First-principles data

formula & symmetry & case & functional & remark & result \\
\hline
Sm2CoGa3 & Pmm2 & - & r2SCAN+rVV10 & 4f levels left out & theoretical electronic band gap 0.00 eV \\
LiInSi2O6 pyroxene & - & (110)-oriented surface & r2SCAN & - & electron affinity E_ea calculated with a semilocal XC functional 3.31 eV; semi-local DFT ionization potential (IP) 7.88 eV \\